Crystal & Case & Method & Remark & Ge 3d5/2 binding energy (referenced to the vacuum level of the adsorbate-free surface, calibrated to one measured line) [eV] & Ge 3d5/2 binding energy shift relative to the substrate peak [eV] & Ge 3d5/2 CLS in the initial-state approximation, relative to the substrate peak [eV] & Final-state term of ΔEB(Ge 3d5/2) relative to the substrate peak [eV] \\
\hline
bare Ge(100) slab with p(2×2) dimer buckling & surface Ge atom (bonded to 3 Ge, and to C of the adsorbate; 0.4 Å below the adsorbate-free surface's top heavy atom) beside reacted AlMe2Cl (split into CH3AlCl (on Ge) and CH3 (on Ge)), areal coverage of 0.78 per square nanometer & r²SCAN ΔSCF on r²SCAN+rVV10 geometries & its lab check passed, but had no case like this; a 3p hole stands in for the 3d one; other products may be lower & 33.83 & 0.03 & -0.13 & 0.16 \\